amorphous SiO₂ surface bearing 4.1 OH groups per nm², reaction O-H* + Ru(EtCp)(dmpd) → O-Ru(EtCp)* + Hdmpd (Ru(EtCp)(dmpd) = (2,4-dimethylpentadienyl)(ethylcyclopentadienyl)ruthenium) at a full inhibitor layer of bis(dimethylamino)dimethylsilane (bound by SiMe2(NMe2)2 + H* → SiC4H12N* + C2H7N; 2.1 per nm²), slab cell with a surface area of 1.45 nm²; r2SCAN+rVV10 (remark: one patch of a glass that a learned potential made; the slab has a lower form); net Bader charge of the reacting O atom at the TS: -1.53 e; net Bader charge of the reacting H atom at the TS: 0.28 e; net Bader charge of the reacting Ru atom at the TS: 0.79 e; net Bader charge of the reacting C atom at the TS: -0.17 e
amorphous TiO₂ surface bearing 4.1 OH groups per nm², reaction O-[C5H13O2Si]* + HfCl4 → O-HfCl3* + [C5H13O2Si]Cl* at a full inhibitor layer of trimethoxy(propyl)silane (bound by Si(nPr)(OMe)3 + H* → SiC5H13O2* + CH4O; 2.0 per nm²), less one molecule per cell,, slab cell with a surface area of 1.46 nm²; r2SCAN+rVV10 (remark: one patch of a glass that a learned potential made); net Bader charge of the reacting O atom at the TS: -1.24 e; net Bader charge of the reacting Si atom at the TS: 3.09 e; net Bader charge of the reacting Hf atom at the TS: 2.55 e; net Bader charge of the reacting Cl atom at the TS: -0.73 e
amorphous Al₂O₃ surface bearing 7.2 OH groups per nm², reaction O-H* + MoOF4 → O-MoOF3* + HF, slab cell with a surface area of 1.11 nm²; r2SCAN+rVV10 (remark: one patch of a glass that a learned potential made; other bonds change too; the slab has a lower form); net Bader charge of the reacting O atom at the TS: -1.23 e; net Bader charge of the reacting H atom at the TS: 0.67 e; net Bader charge of the reacting Mo atom at the TS: 2.98 e; net Bader charge of the reacting F atom at the TS: -0.76 e
amorphous HfO₂ surface bearing 6.7 OH groups per nm², reaction O-[C3H9Si]* + Hf(NMe2)4 → O-Hf(NMe2)3* + [C3H9Si]NMe2 (Hf(NMe2)4 = tetrakis(dimethylamido)hafnium) at a full inhibitor layer of (dimethylamino)trimethylsilane (bound by SiMe3(NMe2) + H* → SiC3H9* + C2H7N; 2.5 per nm²), slab cell with a surface area of 1.19 nm²; r2SCAN+rVV10 (remark: an unconfirmed saddle; one patch of a glass that a learned potential made; other bonds change too); net Bader charge of the reacting O atom at the TS: -1.53 e; net Bader charge of the reacting Si atom at the TS: 2.95 e; net Bader charge of the reacting Hf atom at the TS: 2.49 e; net Bader charge of the reacting N atom at the TS: -1.28 e